DFT results

SnTi2Te3Se3 (space group P3m1) by MACE-MPA-0 (machine-learned potential) (remark: doubtful: it includes the strain energy of another functional's geometry) => E_form -0.67 eV atom⁻¹
MgCd2ZnTe4 (space group R3m), R3m order with 20% unlike pairs by LDA (remark: doubtful: it includes the strain energy of another functional's geometry) => E_form -0.39 eV atom⁻¹
MgSnZn4O6 (space group P3) by PBEsol => E_form -1.61 eV atom⁻¹
Nb2PtPd3 (space group Pmm2) by LAK (remark: doubtful: it includes the strain energy of another functional's geometry) => E_form -0.43 eV atom⁻¹
CaAuBi (space group P4/nmm) by OFR2 => E_form -0.62 eV atom⁻¹
PtNiCu3Al5 (space group P4mm) by MACE-MPA-0 (machine-learned potential) => E_form -0.43 eV atom⁻¹
LiTaO2 (space group R3m) by SevenNet-l3i5 (machine-learned potential) => E_form -2.28 eV atom⁻¹
FeCo3 (space group I4/mmm) by PBEsol => E_form 0.03 eV atom⁻¹
Cd3HgSeS3 (space group Imm2) by HSE06 => E_form -0.61 eV atom⁻¹
Co2PdSiO4 (space group Fmm2) by r2SCAN => E_form -1.48 eV atom⁻¹
PbBi2Ta2O9 (space group I4/mmm) by LDA (remark: doubtful: it includes the strain energy of another functional's geometry) => E_form -2.45 eV atom⁻¹
MoCo2Pt (space group I4/mmm) by PET-OMat-S (machine-learned potential) => E_form 0.03 eV atom⁻¹
CsS3F (space group R3m) by PBEsol+D3(BJ) (remark: doubtful: it includes the strain energy of another functional's geometry) => E_form -0.73 eV atom⁻¹
Mg3SiS2F6 (space group P-3m1) by LDA (remark: doubtful: it includes the strain energy of another functional's geometry) => E_form -2.71 eV atom⁻¹
RuCo3Al4 (space group P4/mmm) by PET-OMat-S (machine-learned potential) => E_form -0.61 eV atom⁻¹
ZrWSn2S8 (space group C2/m) by PET-OMAD-S (machine-learned potential) => E_form -0.70 eV atom⁻¹